hydroxylated α-cristobalite SiO2(101) with 4.9 single silanols per nm², etch step H(g) → H (on its neighbour O), with none of the surface's bonds parted, though O-Si is stretched to 2.3 Å (the first reaction of H• near the Si-O back bond of (*O)2(*S)SiF; S in place of one of the site's O neighbours), 1.63 nm² cell; HSE06-D3(BJ)//r2SCAN+rVV10 (remark: this method missed its lab check on barriers; another bond may react more easily; semilocal DFT tends to lower or remove radicals' barriers); activation barrier relative to the adsorbed state 1.63 eV; ETS − E_separated reactants 1.60 eV; energy barrier for the back reaction 0.78 eV; overall energy barrier (largest energy rise from any state to any later state) 1.63 eV
H-covered Ge(111) with one adatom bound to each topmost Ge, etch step (*Ge)GeH2Cl → *GeCl + GeH2(g) (GeH2 leaving), 1.25 nm² cell; HSE06-D3(BJ)//r2SCAN+rVV10 with a CCSD(T) cluster correction (remark: r2SCAN+rVV10 missed its lab check on barriers; the products lie above the transition state; the saddle covers only part of the step); Ea 1.78 eV; effective barrier (largest energy rise from an earlier to a later state along the pathway, including desorption) 2.23 eV
OH/NH-terminated β-Si3N4(0001) (6.0 OH/nm², 6.0 NH/nm²), etch step (*N)2(*NH)SiF + HCl(g) → (*N)(*NH)SiClF + *NH (HCl breaking the Si-N back bond (to *N)), 1.50 nm² cell; rev-vdW-DF2//r2SCAN+rVV10 (remark: r2SCAN+rVV10 missed its lab check on barriers; the surface is metastable, as it has a lower form); activation barrier relative to the adsorbed reactants 1.61 eV; energy barrier for the reverse reaction 0.17 eV
H-terminated Si(001)-(2×1) stepped surface whose SB step edges are not rebonded, reaction SnH4(g) + H* → SnH3* + H2(g) (exchange with a surface group; the molecule's Sn atom gives one of its own H atoms to the leaving group, and takes the surface's) at a surface Si atom at a step's edge, 4.73 nm² cell; RPBE//r2SCAN+rVV10 (remark: not checked against measurements); activation barrier relative to the adsorbed state 1.89 eV; ETS − E(separated reactants) 2.07 eV; backward barrier from the adsorbed products 1.89 eV; overall reaction barrier, maximum energy rise from any state to a subsequent state, including product desorption 2.07 eV